Simulation summary

PET-OMat-S (machine-learned potential) gives O₃VZn (space group P-1, #2) a lowest optical phonon at the zone centre (negative if imaginary) of 49.55 cm⁻¹.